DFT results

LaAlN [P4/nmm], (110) surface | r2SCAN+rVV10 | surface energy σ 0.79 J/m^2
Bi₈As₁₆O₃₅ [P1] | G0W0 with spin-orbit coupling | calculated E_gap 3.15 eV
Dy₁₅H₄O₁₅F₁₁ [Cm] | r²SCAN | G-modulus 71 GPa | E 184 GPa
silver copper platinum oxide AgCu₂PtO₄ [Pnnm] | r²SCAN | atomic volume 12.2 A^3/atom
B2Te3O12 [R-3m], (0001) surface | r²SCAN | E_vac − E_VBM 8.38 eV
LiCu2SbS4 [I-4], (101) surface | r2SCAN+rVV10 | surface energy σ 0.54 J/m^2
Tm16SbTe26 [C2] | r2SCAN+rVV10 | heat of formation -1.50 eV per atom
NaAu2 [Fd-3m], (331) surface | r²SCAN | surface energy σ 0.79 J/m^2
InBiOF₄ [P2₁/c] | r2SCAN+rVV10 | net magnetic moment μ 0.00 μB per atom
lutetium protactinium oxide LuPaO₄ [I4₁/amd], Heᵢ center | r²SCAN | He binding energy (one added atom) -1.00 eV | volume occupied by a single inserted He atom 2.0 Å^3 | ΔM_tot of the cell on adding one He atom 0.00 μB
Sc₂MnCo₃ intermetallic [R3̄m] | r²SCAN | K_0 123 GPa
Mo₃ZrTe₆I₂ [P6₃/mmc] | the single-layer tool (HSE06, on r2SCAN+rVV10's structure) | isolated monolayer bandgap (HSE06) 1.01 eV
RbCsTe₂O₂F₁₀ [P1] | r²SCAN | heat of formation -2.26 eV per atom
strontium copper scandium sulfide SrCuScS₃ [Cmcm], (130) facet | r²SCAN | E_vac − E_VBM 4.25 eV
Cd₇Hg₇GdLiTe₈Se₈ [P1] | r2SCAN+rVV10 | heat of formation -0.53 eV per atom
ScMgB3 [R-3m] | r2SCAN+rVV10 | G-modulus 93 GPa | E 228 GPa
rubidium zinc tin sulfide Rb₂Zn₃Sn₂S₈ [C2] | r²SCAN | atomic volume 24.2 A^3/atom
holmium silver oxide HoAgO₂ [R3̄m] | an optimally tuned hybrid (PBE-based) (remark: 4f levels left out) | calculated optimally tuned hybrid-functional separation between the lowest direct gap and the fundamental gap 0.61 eV | optimally tuned short-range exact-exchange fraction 24.8 % | Wannier function spread (tuning orbital) 1.18 Å²
InHf2ZrS6 [P-31m] | r2SCAN+rVV10 | crystal density 4.84 g/cm³ | signed distance to the hull of all other phases (positive above) 48 meV atom⁻¹ | energy of cohesion 5.62 eV per atom | density of states at the Fermi level 0.31 per eV per atom
Sr₃Se₂Br₂ [R3̄m] | HSE06 | calculated E_gap 3.83 eV
TaMgBiCaO₆ [P2₁] | r²SCAN | optical dielectric constant calculated with r2SCAN 4.76
Ba₃SiTeSe₄ [I4/mcm] | DD-r2SCANH with spin-orbit coupling | calculated E_gap 2.72 eV
Zr2OsIrSb2 [P-4m2], (100) surface | r²SCAN | surface energy σ 1.63 J/m^2
barium zirconium niobium oxide Ba₂ZrNbO₆ [R3̄m] | r²SCAN | net magnetic moment μ 0.00 μB per atom
Al₂BeCsSbTe₃ [C222₁] | HSE06+D3 | heat of formation -0.57 eV per atom
tantalum gallium silicide Ta₅GaSi₃ [Pnma] | r²SCAN | crystal density 12.39 g/cm³ | signed distance to the hull of all other phases (positive above) 100 meV atom⁻¹ | energy of cohesion 6.79 eV per atom | density of states at the Fermi level 0.41 per eV per atom
lithium magnesium zinc phosphide Li₆MgZnP [P3m1], (101̄1) facet | r²SCAN | surface energy σ 0.59 J/m^2
Mo4AgB4Sb [I-42m] | r²SCAN | K_0 181 GPa
AlIn₂Mg₄Ag₃S₁₀ [C2] | HSE06 | calculated E_g (direct) 2.45 eV | calculated energy gap including spin-orbit interaction 2.42 eV
CaSb2O4 [P42/mbc] | a learned potential, on slabs that it relaxed and DFT didn't | mean surface energy γ of the equilibrium morphology (slabs relaxed by ML force field, not by DFT) 0.51 J/m^2 | surface area share of the dominant form in the equilibrium morphology (slabs relaxed by ML potential, not DFT) 56 % | Wulff shape flatness (MLIP-relaxed slabs, no DFT relaxation) 1 | Wulff shape elongation (MLIP-relaxed slabs, no DFT relaxation) 1.45 | Wulff particle sphericity Ψ (surface slabs relaxed by a machine-learning force field, not DFT) 0.89
TiGe₃Si₈N₁₆ [Pm] | HSE06 | calculated E_gap 3.38 eV
rhenium gallium aluminum silicide Re₂GaAlSi₂ [Pmma] | r²SCAN | K_0 223 GPa